First-principles data

| formula | space group | system | theory | remark | result |
|---|---|---|---|---|---|
| diplatinum silicide | #139 | freestanding 1.43-nm-thick (112)-oriented thin film, thickness of 7 atomic planes | DFT (r2SCAN) | - | density of states at the Fermi level 0.304 states/(eV atom) |
| zirconium disilicide | #63 | freestanding 4.71-nm-thick (010)-oriented thin film, atomic layers: 31, termination: Si on Zr (both surfaces), as-cut outer layer spacing: 2.14 Å | PBEsol + non-self-consistent spin-orbit coupling on rescaled r2SCAN geometries | - | density of states at the Fermi level 0.309 states/(eV atom) |
| Al3V in the amorphous state | - | quenched melt, initial moments set parallel | DFT-PBEsol | a learned potential made the glass | density of states at the Fermi level 0.58 states/(eV atom); destabilization relative to the I4/mmm crystal 0.239 eV per atom |
| tungsten disilicide | #139 | freestanding 1.14-nm-thick (110)-oriented thin film, slab of 5 atomic layers, ordered H adlayer (5.6 atoms/nm²) on the top surface | DFT (r2SCAN) | - | N(E_F) per atom of the conductor 0.338 states/(eV atom) |